First-principles data

| Formula | Symmetry | Case | Functional | Remark | Result |
|---|---|---|---|---|---|
| Mn3Se4Te2 | P3m1 | neutral V_Se (site 1 of 4), 36-atom cell, from the pure elements | r²SCAN+rVV10 | doubtful: it includes the strain energy of another functional's geometry | formation energy E_f 1.0 eV |
| Zr3Ti2S10 | C2/m | sheet, 2 layers | HSE06+D3(BJ) | - | E_vac − E_VBM 6.8 eV |
| BaZrIr | P4/nmm | neutral Ir-on-Zr antisite, 24-atom cell | HSE06 | - | average DOS within approximately ±0.4 eV of the Fermi level 0.688 states/eV per atom |
| Al2AuCaPt(100) surface | P4/nmm | 6.4 Å film | HISS+SOC | - | electron work function 4.0 eV |
| AgCa8CuPd6 | Fmm2 | - | PET-OMAD-S (machine-learned potential) | - | transverse elastic wave velocity in the polycrystal 1.972 km/s; elastic Debye temperature θD 231.3 K |
| IrCuO4 | I41md | neutral Ir vacancy, 24-atom cell | r²SCAN | - | average DOS within approximately ±0.4 eV of the Fermi level 0.582 states/eV per atom |
| CIrV2(11-20) surface | R3m | 5.6 Å film | HSE06 | - | calculated Eg 0.0 eV |
| MgZnSn | Cmc21 | Li substituting for Zn, 1 in 8 | LDA | doubtful: it includes the strain energy of another functional's geometry | ΔE_sub -0.5 eV |
| Au5Cu | P-62m | neutral Cu vacancy, 36-atom cell | HSEsol | - | average DOS within approximately ±0.4 eV of the Fermi level 0.280 states/eV per atom |
| ScIrCoB2 | I-4m2 | neutral Ir vacancy, 25-atom cell, from the pure elements | r²SCAN+rVV10 | doubtful: it includes the strain energy of another functional's geometry | formation energy E_f 3.5 eV |
| Cs6Fe2O5 | Cm | Rb substituting for Cs (18-fold site), 1 in 12 | HSE06 | - | calculated maximum gap around the Fermi energy 2.612 eV; calculated HOMO-LUMO gap 2.612 eV; total spin moment ms of the cell 0.000 Bohr magnetons; maximum spin magnetic moment on a single atom 3.394 Bohr magnetons |
| BaO8Ru2(110) surface | C2/m | 4.7 Å film | HSE06 | - | E_vac − E_VBM 7.0 eV |
| STe | P212121 | neutral S_Te (site 1 of 2), 32-atom cell, S-rich | r²SCAN+rVV10 | doubtful: it includes the strain energy of another functional's geometry | formation energy E_f 0.0 eV |
| GaIn6P7 | P1 | neutral V_In (site 2 of 3), 28-atom cell | r²SCAN | doubtful: the moment doesn't fit the electron count, so bands are partly filled on this k-mesh | calculated maximum gap around the Fermi energy 0.500 eV; calculated HOMO-LUMO gap 0.000 eV |
| Y5TiN6 | C2/m | - | HSE06 | - | average DOS within approximately ±0.4 eV of the Fermi level 0.131 states/eV per atom |
| CuMg3Y2(10-10) surface | P63/mmc | 10.2 Å film | r²SCAN | - | surface energy 1.0 J/m^2 |